When Fe$_4$RbCsAs$_4$ [Cmmm, orthorhombic] is calculated with DFT-LDA, the total magnetic moment per atom is 0.26 μB/atom.

When CsCl-type LiAg [Pm-3m] is calculated with PET-MAD-S 1.6 (machine-learned potential), the B$_0$ is 42 GPa.